The band of the Ge-N stretch of NH2 bonded to Ge (mixed with the wag of NH2 bonded to Ge; the lower in wavenumber of 2 such; one mode per cell) at the reacting site after the step NH3(g) → NH2* + H* (at the two atoms of one dimer (bare Ge and bare Ge)) on otherwise H-covered Si(001)-2×1 (2.4 nm² cell) was studied in r²SCAN+rVV10 (remark: the product may have lower forms), where its harm. freq. equals 526 1/cm and its harmonic frequency with H replaced by D equals 429 1/cm. Within r²SCAN+rVV10, the reaction Si-O + H2O → Si-OH + H-O of one molecule with one Si-O bond in amorphous Al₂SiO₅ network (at one 1.66 Å bond picked as typical, with the attacked Si bonded to 4 O, and the leaving O to 1 Si and 2 Al at angles of 106° and 116° to the bond, at the transition state) (remark: a learned potential made the glass; other bonds change too; the highest of 2 saddles; the attacked bond doesn't fully break; a higher saddle may lie on the way) is found to have a net charge on the attacked Si by Bader partitioning of 3.22 e, a Bader charge of the leaving oxygen of -1.55 e, a QTAIM charge of the molecule's O atom of -1.43 e and a QTAIM charge of the transferred H atom of 0.70 e. one gold atom on an unsupported, defect-free monolayer of 1T-HfS₂ (as adsorbed) was studied in r²SCAN+rVV10 (remark: this method missed its lab check), where its vertical distance from the sheet midplane equals 2.02 Å. polar Pca21 HfO₂ containing 12.5 Al atoms per 100 cation sites and 3.12 compensating vacancies per 100 O sites (dopants successively filling adjacent cation sheets normal to [001]) (Hf₂₈Al₄O₆₂ supercell, zero stress) was studied in r²SCAN+rVV10, where its volume per cation site equals 32.65 Å^3 and its mean polar displacement of the anions from their fluorite sites equals 0.210 Å. Within scalar-relativistic MP2, an isolated pair of neutral Tc and Cs atoms (lowest electronic state found, relative to the separate atoms) (remark: not checked against measurements) is found to have an E_int at R = 1.4 Å of 50.98 eV, an E_int at R = 1.5 Å of 33.37 eV, an E_int at R = 1.6 Å of 21.42 eV, an E_int at R = 1.8 Å of 8.079 eV, an E_int at R = 2 Å of 2.924 eV and an E_int at R = 2.2 Å of 1.226 eV. the gas-phase dissociative electron attachment e⁻ + InMe2(NEtMe) → InMe2⁻ + NEtMe was studied in ωB97M-V//ωB97X-D3(BJ) (remark: not checked against measurements), where its thermochemical onset at 0 K equals 1.44 eV. the Σ9 (114)[1-10] symmetric tilt grain boundary in bcc Ta was studied in PBEsol + Landauer transport (remark: the same calculation in r2SCAN missed its lab check; may include another fault beside the boundary; may depend on the cell's size), where its area-normalized resistance equals 1.18 fΩ m², its mean electron reflection probability equals 68.0 % and its specific Landauer conductance (per unit area) equals 0.5775 ×10¹⁵ S/m². Within r²SCAN+rVV10//rev-vdW-DF2, Co(CH₂CHCH₂) on Si-terminated CoSi₂(111) (remark: the same calculation in rev-vdW-DF2 missed its lab check) is found to have a formation energy, ΔE_form, using solid Co, CH₄ gas and H₂ gas as references of 2.02 eV. Within transition-state theory on HSE06-D3(BJ)//r²SCAN+rVV10 with a ωB97M-V cluster correction, the etch step (*N)2(*NH)SiF + HF(g) + NH3(g) → (*N)2SiF2···*NH2 + NH3(g) (HF adding across the Si-N back bond (to *NH), with NH3 as the proton's relay) on β-Si3N4(0001) with 6.0 F and 6.0 NH per nm² (1.50 nm² cell) (remark: r2SCAN+rVV10 missed its lab check on barriers; the products lie above the transition state) is found to have a base-10 logarithm of the first-order rate constant in s⁻¹ for reaction of the adsorbed reactant at 25 °C of -9.9, a base-10 logarithm of the first-order rate constant in s⁻¹ for reaction of the adsorbed reactant at 250 °C of -0.9 and a base-10 logarithm of the first-order rate constant in s⁻¹ for reaction of the adsorbed reactant at 600 °C of 3.8. Within PBEsol on r²SCAN geometries, Zn on Ga's site at the prismatic stacking fault on (11-20) in GaN (P63mc) (with a shift of 1/2[1-101], charge -1) (remark: not checked against measurements) is found to have a ΔE_seg (site adjacent to the fault plane, nearest position, negative = segregation favored) of -0.118 eV. wurtzite AlN with 25% Ca and 12.5% Ta on the cation sublattice (cell and ions relaxed to zero stress, single Al₃₀Ca₁₂Ta₆N₄₈ SQS cell) was studied in hybrid DFT (HSE06) (remark: the same calculation in r2SCAN+rVV10 missed its lab check), where its thickness-mode electromechanical coupling coefficient kt² equals 17.9 %. interstitial O at the coincidence interface of Al₃Sc(111) with N-terminated WC-type TaN(0001) (solute coverage 1 atom per 0.87 nm², 1:4 coincidence cell, 0° rotation, TaN strained -1.6% and -1.6%) was studied in DFT-PBEsol (remark: the same calculation in r2SCAN missed its lab check; an idealized interface, with no sites tried inside the TaN; the fracture surfaces are metastable; the conductor would break within itself first), where its Rice-Wang change in work of separation per solute atom, solute on the Al₃Sc fracture surface (negative if embrittling) equals -0.60 eV. Si-O bond breaking by HF₂⁻ in the water-solvated Si(CH₃)₂F-OSiH₃ cluster model of a low-permittivity organosilicate (3 additional explicit water molecules, 1 M etchant, associative mechanism) was studied in LC-ωPBE-D3(BJ)/SMD//B3LYP-D4 (remark: this method missed its lab check), where its free energy of the pre-reaction complex with respect to the isolated reactants at 25 °C equals 36.1 kJ mol⁻¹, its activation free energy from the separated reactants to the first transition state (Si–F bond formation) at 25 °C equals 58.7 kJ mol⁻¹, its relative Gibbs energy of the intermediate adduct (25 °C, separated reactants taken as zero) equals 54.5 kJ mol⁻¹, its free energy of the second transition state (Si–O bond breaking and hydrogen transfer) with respect to the isolated reactants at 25 °C equals 66.9 kJ mol⁻¹ and its free energy of the product complex with respect to the isolated reactants at 25 °C equals 39.8 kJ mol⁻¹. Within DFT-PBEsol, perovskite CaTiO3 with 1 Ta for Ti and 1 N for O in 8 formula units (lowest arrangement found, stress-free, space group P1, pseudocubic axes a ≤ b ≤ c) (remark: the same calculation in r2SCAN+rVV10 missed its lab check; functionals disagree on how polar it is; the cell is polar, so this may be a frozen ferroelectric's response) is found to have a soft-mode wavenumber along a of 55 1/cm, a soft-mode wavenumber along b of 55 1/cm, a soft-mode frequency along the c axis of 83 1/cm, a Δε_soft/ε_ion along a of 0.27, a fraction of the b-axis ionic permittivity due to the soft mode of 0.48 and a soft-mode fraction of the ionic dielectric constant along c of 0.25. Within r²SCAN-D4//ωB97X-D3(BJ), the gas-phase dissociative electron attachment e⁻ + 4-CF3C6H4NH2 → C7H5F3N⁻ (SMILES [NH]c1ccc(C(F)(F)F)cc1) + H (parent molecule: 4-(trifluoromethyl)aniline) (remark: not checked against measurements) is found to have a thermochemical onset at 0 K of 1.64 eV. Within LAK, NiSi (Pmmn) (with the a axis shorter than b) (remark: not checked against measurements) is found to have a ballistic-limit conductance per cross-sectional area, current crossing the (001) plane of 0.584 ×10¹⁵ S/m², a ballistic-limit conductance per cross-sectional area, current crossing the (100) plane of 0.497 ×10¹⁵ S/m², a ballistic-limit conductance per cross-sectional area, current crossing the (010) plane of 0.474 ×10¹⁵ S/m², a ballistic-limit conductance per cross-sectional area, current crossing the (110) plane of 0.490 ×10¹⁵ S/m², a ballistic-limit conductance per cross-sectional area, current crossing the (101) plane of 0.559 ×10¹⁵ S/m² and a ballistic-limit conductance per cross-sectional area, current crossing the (011) plane of 0.537 ×10¹⁵ S/m².